Calculated properties

4H-SiC, arsenic–carbon complex (AsSi–CSi), 4H polytype, charge +1, C1 symmetry, local vibrational mode: the 3rd highest of 6 found about its light atoms, mostly of atoms other than the defect's C, in a phonon gap; r2SCAN (remark: its lab check passed, but had no case like this; the defect has a further local mode, which wasn't calculated); harmonic isotopic shift Δν relative to ¹²C on ¹³C labeling of the defect's C atom -0.4 cm^-1
wurtzite GaN (P63mc), As on N's site next to interstitial H, charge -1, Cs symmetry, local vibrational mode: the highest of 3, mainly a stretch of Ga-H; r2SCAN; H→D isotope shift of the defect's harmonic vibrational frequency -536.1 cm^-1; harmonic H/D frequency ratio with the defect's H replaced by D 1.401
monoclinic HfO2 (P2_1/c), zirconium–nitrogen complex (Zr_Hf–N_i), charge +3, C1 symmetry, local vibrational mode: the 2nd highest of 2; r2SCAN (remark: its lab check passed, but had no case like this; the structure may be metastable in r2SCAN; may lie within the host's longitudinal optical band); harmonic wavenumber shift Δν for ¹⁵N-for-¹⁴N substitution at the defect's nitrogen atom -11.5 cm^-1; ¹⁶O → ¹⁸O isotope shift of the harmonic frequency for an O atom 1.39 Å from the defect N atom -8.3 cm^-1
α-quartz SiO2 (P3_221), boron–sulfur complex (BSi–SO), charge 0, C1 symmetry, local vibrational mode: the 4th highest of 4, in a phonon gap; r2SCAN (remark: its lab check passed, but had no case like this; may lie within the host's longitudinal optical band); Δω_harm (¹¹B→¹⁰B at defect B) 8.5 cm^-1
Si, boron–vacancy pair (BSi–VSi), charge +1, C3v symmetry, local vibrational mode: the only one, 2-fold degenerate; r2SCAN; Δω_harm (¹¹B→¹⁰B at defect B) 26.4 cm^-1
β-Si3N4, carbon–phosphorus complex (CN–PSi), charge 0, C1 symmetry, local vibrational mode: the highest of 2; r2SCAN (remark: may lie within the host's longitudinal optical band); harmonic isotopic shift Δν relative to ¹²C on ¹³C labeling of the defect's C atom -30.7 cm^-1; harmonic frequency shift on substituting ³⁰Si for ²⁸Si at a neighboring site 1.77 Å from the defect C atom -1.3 cm^-1
alpha-Al2O3, hydrogen–oxygen complex (H_i–O_i), charge -1, C1 symmetry, local vibrational mode: the 2nd highest of 5, a bend or wag of H across its bond to O; r2SCAN; ¹⁶O → ¹⁸O isotope shift of the harmonic frequency for an O atom 0.99 Å from the defect H atom -2.4 cm^-1
2H-WS2 (P63/mmc), interstitial H, 2H polytype, at the measured lattice, charge -1, Cs symmetry, local vibrational mode: the 4th highest of 4, mostly of atoms other than the defect's H, in a phonon gap; r2SCAN (remark: its lab check passed, but had no case like this); H→D isotope shift of the defect's harmonic vibrational frequency -3.1 cm^-1; harmonic H/D frequency ratio with the defect's H replaced by D 1.013; harmonic isotope shift for ³²S → ³⁴S at an S atom 1.48 Å from the defect's H -5.3 cm^-1
HfZrO4 (Pc), Ta on Hf's site next to interstitial H, polar orthorhombic phase, Hf and Zr in alternate (001) planes, charge 0, C1 symmetry, local vibrational mode: the 3rd highest of 3; r2SCAN; H→D isotope shift of the defect's harmonic vibrational frequency -315.7 cm^-1; harmonic H/D frequency ratio with the defect's H replaced by D 1.359
baddeleyite (ZrO2), niobium–silicon complex (NbZr–SiZr), charge -1, C1 symmetry, local vibrational mode: the highest of 2, mainly a stretch of O-Si; r2SCAN (remark: its lab check passed, but had no case like this); Δω_harm (²⁸Si→³⁰Si at defect Si) -5.5 cm^-1; ¹⁶O → ¹⁸O isotope shift of the harmonic frequency for an O atom 1.64 Å from the defect Si atom -37.9 cm^-1
zinc-blende SiGe (F-43m), fluorine–oxygen complex (F_i–O_i), an ordered alloy, charge -1, Cs symmetry, local vibrational mode: the 6th highest of 7 found about its light atoms, in a phonon gap; r2SCAN (remark: its lab check passed, but had no case like this; the defect has a further local mode, which wasn't calculated); harmonic wavenumber shift Δν on substituting ¹⁸O for ¹⁶O at the defect's oxygen site -0.6 cm^-1